Task: estimate the mBEEF result for Ag2NiAl3 [P4/mmm] (in the unit cell of Rh2NiAl3).
Answer: calculated electronic band gap 0.0 eV

Task: estimate the r2SCAN+D4 result for BaCdOSe [P6_3mc] (+1.5% biaxial strain parallel to (0001)).
Answer: calculated electronic band gap 2.0 eV

Task: estimate the PBEsol result for W3MoC4 [Cmm2] (remark: without LO-TO splitting).
Answer: top zone-centre optical mode 694 cm^-1

Task: estimate the revM11 result for zirconium trisulfide (ZrS3) [P2_1/m] (uniaxially strained by +2% along [100], zero transverse strain).
Answer: calculated lowest direct band-gap energy E_dir 7.024 eV
In experiments on unstrained ZrS3 (ZrSe3 type, P21/m), the smallest direct gap is 2.57 eV (single crystal, E perpendicular to b, optical absorption).

Q: What does PBEsol+DMFT give for WRuAl2 [Ama2]?
A: The long-time d-shell moment in the paramagnet (maximum over sites) is 0.057 μB, the maximum short-time (τ = 0) d-shell moment is 1.505 μB and the QP mass enhancement is 1.060.

Task: estimate the LDA result for diyttrium carbide electride [R-3m].
Answer: density of states within about 0.2 eV of the Fermi energy 0.964 states/eV per atom and average Fermi velocity 2.194 10⁵ m/s

Q: What does WC give for MoHf2C3 [P3m1]?
A: The E_f is 0.0 eV per atom.

Q: What does r2SCAN give for ordered Cs0.5Rb0.5SrP [P4mm]?
A: The frequency of the lowest Γ-point optical mode (negative values denote imaginary frequencies) is 30.95 cm^-1.